Simulation summary

DD-RSH-CAM predicts that vanadium at the Ga position in α-gallium oxide (remark: less sure for a partly filled d or f shell; the host's gap may be too wide; this method missed its lab check) has a transition level above valence band (+2/+1) of 1.97 eV, a transition level below conduction band (+2/+1) of 3.92 eV, a transition level above valence band (+1/0) of 2.95 eV, a transition level below conduction band (+1/0) of 2.95 eV, a transition level above valence band (0/-1) of 5.40 eV and a transition level below conduction band (0/-1) of 0.50 eV.